DFT results

Zn5TeSe4 [I-4m2], (001) surface, ending in half a plane of Zn over Se, Zn, Se, Zn and Te
functional: r2SCAN
tensile surface stress averaged over directions: -0.2 N/m

(001)-oriented orthorhombic GaPdYb surface [Pnma], outermost layer Ga, subsurface Pd
functional: r2SCAN
tensile surface stress averaged over directions: 0.4 N/m

(100)-oriented orthorhombic MoCa₂O₄ surface [Pbca], outermost layer O, subsurface O and Ca₂Mo
functional: r2SCAN+U
tensile surface stress averaged over directions: 0.0 N/m

BaAg2In5 [Immm], (011) surface, ending in half a plane of Ba over In
functional: r2SCAN
tensile surface stress averaged over directions: 1.0 N/m